Simulation summary

r2SCAN+U with independent particles and r2SCAN+U's gap, where absorption reaches 1 per μm gives alpha-MnMoO4-type chromium(III) vanadate (gap: own, wavelength: 400, thickness: 500) (remark: by direct transitions alone, 0.06 eV above the indirect gap) a photon energy at which absorption reaches 1 per μm of 2.46 eV. r2SCAN+rVV10 gives tetragonal Al₄GeSb₂Te (I-42m) a calculated band gap of 1.27 eV. DFT (r2SCAN) predicts that orthorhombic CePtZn (Pnma) has a density of 10.77 g/cm³, an energy above competing phases of -47 meV/atom, a cohesive energy of 4.65 eV/atom and a states at Fermi level of 1.42 per eV per atom. DFT (r2SCAN) gives tetragonal La₂Ni₄AlSi₃ (P-4m2) a net magnetic moment of 0.00 μB/atom. DD-r2SCANH with spin-orbit coupling predicts that tetragonal CuHg₂AlS₄ (I-4) has a calculated band gap of 1.30 eV. DD-r2SCANH predicts that hexagonal Mg₃(BO₃)F₃ (P6₃/m) has an excess of the least direct gap over the band gap by DD-r2SCANH of 0.00 eV. r2SCAN+rVV10 predicts that orthorhombic K₂Cd₃Te₄ (Pnma) has a volume of 34.6 Å³/atom. DFT (r2SCAN) predicts that orthorhombic Sc₂CuSi₃ (Fmmm) has a product of λ and the phonons' mean square energy of 179 meV² and a logarithmic mean energy of the phonons that couple in r2SCAN, with any correction for spin-orbit coupling of 22.3 meV. DFT (r2SCAN) gives orthorhombic TlCuZrSe₃ (Cmcm) a density of 6.84 g/cm³, an energy above competing phases of -19 meV/atom and a cohesive energy of 4.24 eV/atom. DFT (r2SCAN) gives orthorhombic BaSiN₂ (Cmce) a lattice thermal conductivity in r2SCAN at 300 K in the best direction of 9.96 W/(m K). DFT-PBEsol predicts that Sr2NiSi (R3m) has a calculated band gap of 0.00 eV. the Bethe-Salpeter equation for an X-ray absorption spectrum (on r2SCAN's bands) gives tetragonal NaCuO (I4/mmm) a cross-section at the first peak of the O K edge by the Bethe-Salpeter equation of 2.14 Mb. DFT (r2SCAN) gives rhombohedral ordered CdTe₀.₂₅S₀.₇₅ (R3m) a shear modulus of 16 GPa and a Young's modulus of 44 GPa. PBEsol+U, of the electrons alone, at long wavelengths predicts that monoclinic vanadium(IV) oxide (P2₁/c) has a birefringence of 0.234 and a refractive index of 3.323. In the lab, it shows a refractive index of 2.76 (at 3400 nm). r2SCAN+U gives TiV2O4 (Fd-3m) (remark: without LO-TO splitting) a highest zone-center phonon frequency of 696 cm-1. r2SCAN+rVV10 gives W5N6 (P63/mcm) a density of 14.50 g/cm³, an energy above competing phases of -3 meV/atom, a cohesive energy of 7.01 eV/atom and a states at Fermi level of 0.07 per eV per atom. r2SCAN+rVV10 with the gap of HSE06, with independent particles predicts that orthorhombic ordered CdTe₀.₇₅S₀.₂₅ (Pmn2₁) (gap: HSE06) has a thickness for an optical density of 3 at 193 nm of 49 nm, a film's refractive index n at 193 nm of 2.02 and a film's extinction coefficient k at 193 nm of 2.14. DFT (r2SCAN) gives rhombohedral CaMnSe₂ (R-3m) a net magnetic moment of 0.00 μB/atom. Boltzmann equation in the hybrid HSE06, with Cd's mass set to 65.4 predicts that rhombohedral ordered CdSe₀.₂₅S₀.₇₅ (R3m) (temperature: 300, mass of: Cd, mass: 65.4) has a mean lattice thermal conductivity at 300 K by the Boltzmann equation in HSE06, with one element's mass changed of 9.48 W/(m K), a lattice thermal conductivity in its best direction at 300 K by the Boltzmann equation in HSE06, with one element's mass changed of 9.99 W/(m K), a lattice thermal conductivity in its worst direction at 300 K by the Boltzmann equation in HSE06, with one element's mass changed of 8.46 W/(m K), a ratio of the best direction's lattice thermal conductivity to the worst's at 300 K by the Boltzmann equation in HSE06, with one element's mass changed of 1.18, a mean lattice thermal conductivity with one isotope of each element at 300 K by the Boltzmann equation in HSE06, with one element's mass changed of 9.69 W/(m K) and a mean width of the phonons, as a share of their frequency, at 300 K by the Boltzmann equation in HSE06, with one element's mass changed of 1.90 %. DFT (r2SCAN) gives trigonal Sc₂Pd₃Ga (P-3m1) a root-mean-square Fermi velocity of 4.55 10⁵ m/s, a plasma frequency along a of 4.12 eV, a plasma frequency along b of 4.12 eV and a plasma frequency along c of 4.55 eV. r2SCAN+U gives orthorhombic RbNiCrF₆ (Imma) (remark: the magnetic order is undecided) a largest atomic moment of 2.38 μB, a magnetisation of 0.09 T and a lead of parallel spins over the best other order of -7 meV per magnetic atom. r2SCAN, from the optical spectrum gives rhombohedral Cs₄Tl₂O (R-3m) a plasma energy of the free electrons of 0.70 eV. DFT (r2SCAN) gives ZrBi (Cmcm) a phonon-limited resistivity at 300 K of 114.2 μΩ cm. r2SCAN+rVV10 predicts that trigonal Pt₈Au (P-3m1) has a formation energy of 0.01 eV/atom.